Computed values

| Crystal | Space group | System | Method | Remark | Electron affinity (EA) [eV] | experiment |
|---|---|---|---|---|---|---|
| CaCd2As2 | P-3m1 | (11-20) surface, 4.5 Å film | PW91 | - | 3.70 | - |
| AlN<sub>3</sub>Sc<sub>2</sub>(100) | Cmc2<sub>1</sub> | 10.6 Å slab | GGA-PBEsol | - | 1.84 | - |
| AlNaSi(100) | P4/nmm | 8.2 Å slab | r²SCAN | - | 3.19 | - |
| zinc-blende AlP | F-43m | (110) surface, 5.8 Å film | PBEsol+D3 | - | 5.08 | - |
| Ge4Si | C2/m | (100) surface, 17.1 Å film, hydrogen-capped | HSEsol | doubtful: the cell's symmetry or starting geometry may have kept it from a lower structure | 3.54 | - |
| PbSe | Cmcm | sheet, 1 layer | GGA-PBE | - | 3.11 | PbSe (Fm-3m): electron affinity = 4.2 eV |
| 3C-silicon carbide(110) | - | H-passivated thin film, t = 6.2 Å | LDA | - | 2.64 | - |
| 1T-SSeSn | - | 2D slab, 3 monolayers | LDA | doubtful | 5.26 | - |